formula  space group  case  method  remark  result
(0001)-oriented α-Al2O3 with a hydroxylated surface (15.3 bridging OH sites/nm²)  -  band of the antisymmetric Si-C stretch of CH3 bonded to Si (one mode per cell) at the reacting site after the step O-H* + O-SiMe2(NMe2)* → (O)2SiMe2* + HNMe2 (earlier: SiMe2(NMe2)2 binds at O-H and loses NMe2 as HNMe2), 1.4 nm² cell  DFT-PBEsol  not checked against measurements; the product may have lower forms; rough, from few k-points  I_IR per cell (in-plane, x + y) 110 km/mol
Si(111), with one H on each top Si atom  -  etch step (*Si)GeCl3 + HF(g) + H2O(g) → *SiH + GeCl3F(g) + H2O(g) (HF breaking the last Ge-Si back bond, with H2O as the proton's relay), 1.15 nm² cell  transition-state theory on rev-vdW-DF2//r2SCAN+rVV10  r2SCAN+rVV10 missed its lab check on barriers  common logarithm of the rate coefficient in s⁻¹ for crossing the barrier from the adsorbed state at 25 °C -30.4; common logarithm of the rate coefficient in s⁻¹ for crossing the barrier from the adsorbed state at 250 °C -12.8; common logarithm of the rate coefficient in s⁻¹ for crossing the barrier from the adsorbed state at 600 °C -3.5
bare W(110)  -  surface W atom (bonded to H and 10 W; level with the adsorbate-free surface's top heavy atom) beside intact adsorbed (benzene)(1,3-cyclohexadiene)ruthenium, coverage 0.88 per nm²  r2SCAN ΔSCF on r2SCAN+rVV10 geometries  its lab check passed, but had no case like this; partly dissociated, with a bond stretched by over 18%  W 4f7/2 BE (vs. E_F, one-point calibration to experiment) 31.21 eV; W 4f7/2 core-level shift with respect to the substrate line -0.18 eV; initial-state component of the W 4f7/2 binding energy shift with respect to the substrate line -0.03 eV; ΔBE_final(W 4f7/2) vs. substrate peak -0.15 eV
clean AlN(10-10)  -  ordered monolayer of the carboxylic acid C5H10O2 (R-COOH → RCOO* + H*, R = butyl, H* on a surface anion), 4.32 molecules per nm², 2 per cell  rev-vdW-DF2  this kind of calculation missed its lab check; such tilts were far too large  tail tilt ⟨θ⟩ from the surface normal 31.5 degrees
amorphous ternary oxide containing indium and zinc in a mole ratio of 1 to 3  -  O atom (bonded to 2 In and 2 Zn; 3.28 Å from the defect) at an O vacancy with one H 4.1 Å away (charge -1; as H on metal; the missing O was bonded to 1 In and 3 Zn; the metals nearest to the vacant site are In at 1.4 Å, Zn at 1.8 Å, Zn at 2.1 Å, Zn at 2.7 Å and Zn at 3.3 Å)  LAK on r2SCAN geometries  such values missed their lab check; a learned potential made the glass; it may ionize in a larger cell; metals trap two of the electrons, and in HSE06 such forms are almost never as stable as charge +1; the sign means little, as η is near 1  ¹⁷O QCC (C_Q) 2.31 MHz
shorted thin-film capacitor of wurtzite-structured AlN(0001) with Ti-terminated TiN(111) as top and bottom electrodes  -  8 cation planes thick, rock-salt TiN strained to fit the film, abrupt single-domain model, with 2/3 N added for each outermost cation at its top interface, polarized toward the top interface, at the interface that the polarization points toward  r2SCAN+rVV10  not checked against measurements  film–electrode spacing, measured from the outermost cations to the first electrode plane 2.88 Å; first-layer buckling of the electrode 0.00 Å; σ_Bader (electrode half next to the interface) 10.56 e/nm²; average net Bader charge of the outermost N in the film -2.15 e; max. height of film N above the film's terminating cation layer 1.84 Å
amorphous ternary oxide containing gallium and zinc in a mole ratio of 5 to 1  -  O atom (bonded to 1 Ga and 2 Zn; 3.56 Å from the defect) at interstitial H (charge +1; as a hydroxyl; nearest metals Ga at 2.3 Å, Zn at 2.3 Å, Ga at 2.6 Å, Ga at 2.7 Å and Ga at 2.8 Å)  LAK on r2SCAN geometries  such values missed their lab check; a learned potential made the glass; includes a lasting rearrangement of the glass  ¹⁷O QCC (C_Q) 4.40 MHz
non-polar orthorhombic (Pbcn) Hf0.5Zr0.5O2 with Sn on 6.25% of the cation sites  -  clamped to the polar phase's (001) plane at 0% biaxial strain, in its own lowest orientation, one quasi-random Hf15Zr15Sn2O64 cell  DFT-PBEsol  not checked against measurements  energy relative to the polar orthorhombic Pca2_1 film 77.6 meV per formula unit
amorphous InGaZnO4 with 6.9 OH per nm²  -  band of the Si-O stretch of O bonded to Ga and Si (mixed with the Ga-O stretch of O bonded to Ga and Si; one mode per cell) at the reacting site before the step O-H* + O-SiH2(NHtBu)* → (O)2SiH2* + tBuNH2 (earlier: SiH2(NHtBu)2 binds at O-H and loses NHtBu as tBuNH2), 1.2 nm² cell  DFT-PBEsol  one small patch, and a learned potential made the glass  ⟨d⟩ of the stretching bonds 1.632 Å
a parallel bilayer of MgCl2 on HfS2 sliding from AbC AbC to AbC BcA stacking  -  sites lettered from the bottom, anions in capitals, strained to a common lattice  DFT (LDA)  not checked against measurements  a 3.563 Å; change in the vacuum-to-vacuum electric potential difference, top minus bottom -58.4 mV; switchable 2D polarization (half the absolute change in out-of-plane dipole moment per unit area) 0.258 pC/m; interlayer slip barrier from AbC AbC stacking 15.92 meV per unit cell; sliding barrier per area out of AbC AbC stacking 1.448 meV/Å²; barrier for layer sliding away from the AbC BcA registry 4.94 meV per unit cell
amorphous ternary oxide containing indium and gallium in a mole ratio of 1 to 2  -  Ga atom (bonded to 6 O; to 5 O without the defect; 2.91 Å from the defect) at interstitial H (charge -1; as a hydroxyl; nearest metals In at 2.5 Å, In at 2.5 Å, In at 2.5 Å, Ga at 2.9 Å and Ga at 3.1 Å)  DFT-r2SCAN  such values missed their lab check; a learned potential made the glass; metals trap two of the electrons, and in HSE06 such forms are almost never as stable as charge +1; includes a lasting rearrangement of the glass; the sign means little, as η is near 1  nuclear quadrupole coupling constant C_Q of ⁷¹Ga -12.4 MHz; η_Q 0.90
t-PbZr0.5Ti0.5O3(001) (space group P4mm) between Ir-terminated IrAl(001) electrodes in short circuit  -  16 cation planes thick, ending in (Zr,Ti)O2 below and PbO above, ordered alloy, CsCl-type IrAl strained to fit the film, abrupt single-domain model  r2SCAN+rVV10  not checked against measurements; the electrode is strained by up to 5.7%; sensitive to the k-mesh; carriers spilled into the film in r2SCAN+rVV10, so barriers and fields reflect a pinned band edge, not the interface; such voltages were far off in lab checks, mostly with the wrong sign  top-minus-bottom electron barrier asymmetry at D = 0, expressed as a voltage 0.78 V
amorphous indium magnesium oxide (In:Mg = 5:1 in atomic ratio) with interstitial hydrogen  -  145-atom sample no. 3, Fermi level at the conduction band minimum, against ½H2  HISS  a learned potential made the glass; not checked against measurements; includes a lasting rearrangement of the glass  formation energy of the charge -1 defect at its most stable site as an OH group with two electrons trapped alongside 0.36 eV
gaseous AlHMeCl  -  name: chlorohydrido(methyl)aluminium  binary-encounter-Bethe (BEB) theory on Hartree-Fock orbitals with an ωB97M-V threshold  this method missed its lab check  total electron-impact ionization cross section at the peak 9.44 Å²
F-43m phase of BP with C-for-B substitution at 6.25% of the B positions (doping level 2.7×10²¹ cm⁻³)  -  periodic array of neutral dopants, at the undoped r2SCAN lattice, no spin-orbit coupling  DFT-r2SCAN  not checked against measurements  ΔE_C on doping, lowest sublevel of the split edge -0.216 eV; spectral weight of the lowest sublevel of the split CBM 90 %; doping-induced energy shift of the second level from the bottom of the split CB edge manifold 0.635 eV; fraction of conduction-band-edge spectral weight in the second lowest of the split levels 8 %
oxygen vacancy near the a-La2O3/a-SiO2 interface  -  1.6 Å into the amorphous SiO2 from interface 1, at a site bonded to 2 Si  HISS  one site in one model; a metastable level in HSE06; a nearby site is lower; a lower state of another sort isn't counted; the same calculation in HSE06 missed its lab check  +1/0 trap level above the valence band edge of amorphous La2O3 1.17 eV
niobium  #229  Cl interstitial defect, under 1 bar each of HCl and H2, if no compound forms  RPBE on rescaled r2SCAN geometries  not checked against measurements  log10 of the chlorine solubility (atoms per host atom) at 100 °C -36.5; log10 of the chlorine solubility (atoms per host atom) at 400 °C -22.4; log10 of the chlorine solubility (atoms per host atom) at 800 °C -15.8
pristine Ag(111)  -  ordered monolayer of the phosphonic acid C12H24F3O3P (R-PO(OH)2 → RPO3H* + ½ H2, R = 12,12,12-trifluorododecyl)  rev-vdW-DF2  this kind of calculation missed its lab check  energetically most favorable coverage on a per-molecule basis (out of 3.47, 3.97 and 4.63) 3.97 molecules/nm²
gas-phase dissociative electron attachment e⁻ + SiI(NMe2)2 → Si(NMe2)2 + I⁻  -  -  CCSD(T)//ωB97X-D3(BJ)  not checked against measurements  thermochemical onset at 0 K -1.55 eV
RhCl(CO) on the Si-terminated RhSi(011) surface (MnP type, axes b < a < c) with a precoverage of 3.8 Cl per nm²  -  1.58 nm² cell  r2SCAN+rVV10//rev-vdW-DF2  the same calculation in rev-vdW-DF2 missed its lab check on clean surfaces  energy of formation from Rh(s), CH4(g), H2O(g), HCl(g) and H2(g) 0.41 eV
zincite (zinc oxide)  -  N interstitial defect, charge +1, 2 unpaired electrons  DFT-r2SCAN  rough, as an atom is too loosely held to be harmonic  N–O stretching force constant for the nearest O atom 54.5 eV/Å²; harmonic nitrogen–zinc stretch constant for the 2 closest zinc atoms 3.7 eV/Å²
amorphous ternary oxide containing gallium and zinc in a mole ratio of 1 to 5  -  Zn atom (bonded to 4 O; 3.18 Å from the defect) at interstitial H (charge -1; as H on metal; nearest metals Zn at 1.6 Å, Ga at 2.6 Å, Zn at 2.7 Å, Zn at 3.0 Å and Ga at 3.0 Å)  LAK on r2SCAN geometries  such values missed their lab check; a learned potential made the glass; usually not the lowest form at this charge; includes a lasting rearrangement of the glass  ⁶⁷Zn quadrupolar coupling constant C_Q 14.4 MHz
α-cristobalite SiO2(101) with a single-silanol density of 4.9 nm⁻²  -  band of the Hf-O stretch of O bonded to Hf and Mg (one mode per cell) at the reacting site after the step Mg-O-H* + Hf(NMe2)4 → Mg-O-Hf(NMe2)3* + HNMe2 (earlier: MgCp2 binds at O-H and loses Cp as CpH, then H2O replaces the grafted group's Cp with OH, releasing CpH), 1.6 nm² cell  rev-vdW-DF2  the product may have lower forms  ⟨d⟩ of the stretching bonds 1.902 Å
H2* → 2 H* on cobalt/silicon-terminated CoSi(100) precovered with 17.9 hydrogen atoms per square nanometre  -  1.17 nm² cell  optB88-vdW//rev-vdW-DF2  the same calculation in rev-vdW-DF2 missed its lab check on clean surfaces' barriers; getting through the layer probably has a higher barrier  activation energy from the adsorbed reactant 0.24 eV; reverse barrier height, E_b,rev, from products at infinite separation on the surface 0.11 eV; TS energy vs. gas-phase reactant 0.16 eV
amorphous ternary oxide containing indium and zinc in a mole ratio of 2 to 1  -  O atom (bonded to 3 In and 1 Zn at 2.10 to 2.23 Å), defect-free, quenched sample 3  HSE06 on r2SCAN geometries  such values missed their lab check; a learned potential made the glass  ¹⁷O QCC (C_Q) -2.36 MHz
wurtzite gallium nitride  -  Fe at the Ga position neighboring a Li interstitial defect, charge 0, spin 2, about Cs symmetry, nucleus: Li with 3 N at 1.89 to 1.98 Å, 1 Fe at 2.33 Å and 5 Ga at 2.34 to 2.45 Å, part of the defect, 2.33 Å from the atom with the most spin  DFT-HSE06  -  ⁷Li principal hyperfine coupling constant of smallest magnitude -2.51 MHz; A(⁷Li) principal value (middle in magnitude) -2.70 MHz; ⁷Li A-tensor eigenvalue with the largest absolute value 3.55 MHz
beta-ZrF4 (100)  -  reaction Zr(CH3COO)2* + F* + CH3COOH(g) → Zr(CH3COO)3* + HF(g) at a top Zr atom (originally bonded to 6 F), 1.54 nm² cell  RPBE//r2SCAN+rVV10  not checked against measurements  ΔE_rxn for the ligand-uptake step 0.44 eV
hydroxylated β-Ga2O3(010) surface (5.8 terminal OH nm⁻², 5.8 bridging OH nm⁻²)  -  reaction O-H* + GaI3 → O-GaI2* + HI (first ligand exchange), 1.37 nm² cell  ωB97M-V//r2SCAN+rVV10  not checked against measurements  precursor-state adsorption energy before reaction (negative = bound) -1.79 eV; E(separated products) − E(separated reactants) -1.10 eV; product-complex energy relative to the separated reactants (products adsorbed, not yet desorbed) -1.08 eV; energy of desorption of the gaseous product -0.02 eV
zircon (ZrSiO4)  -  H interstitial defect, net spin 1 μB at charge 0 and 0 μB at charge -1, in a metastable form at charge 0  r2SCAN + one-dimensional multiphonon theory with HSE06 coupling  one charge is never the lowest (negative U); one vibration describes it poorly; other routes probably dominate; such values missed their lab check badly, and real capture can be far faster  hole capture cross-section σ_p at 300 K via direct multiphonon emission, defect charge q = -1 before capture 5.8e-15 cm²
F-43m phase of BAs with Si-for-B substitution at 3.12% of the B positions (doping level 1.1×10²¹ cm⁻³)  -  periodic array of neutral dopants, at the undoped r2SCAN lattice, no spin-orbit coupling  LAK on r2SCAN geometries  the same calculation in HSE06 missed its lab check  theoretical Δ(E_C − E_V) of the pristine host with the same density n of jellium-compensated electrons -0.009 eV; optical effective mass for the same electron doping modelled by a uniform neutralising background instead of dopants 0.377 m_0; intraband plasma frequency of the pure host at equal electron doping with a homogeneous neutralizing background 2.04 eV
rhombohedral lanthanum aluminate  -  Hf at the Al position neighboring a H interstitial defect, in its lowest form at each charge  DFT-r2SCAN  not checked against measurements  charge-state transition level (1+/0) referenced to the VBM 1.24 eV
amorphous In-Ga-Zn-O (In:Ga:Zn = 10:1:1)  -  In atom (bonded to 5 O; 3.79 Å from the defect) at an O vacancy with one H 3.1 Å away (charge -1; as H on metal; the missing O was bonded to 4 In; the metals nearest to the vacant site are In at 1.7 Å, In at 1.9 Å, In at 2.2 Å, In at 3.1 Å and In at 3.7 Å)  LAK on r2SCAN geometries  such values missed their lab check, which had only other elements; a learned potential made the glass; it may ionize in a larger cell; metals trap two of the electrons, and in HSE06 such forms are almost never as stable as charge +1  quadrupole coupling constant C_Q of ¹¹⁵In 186 MHz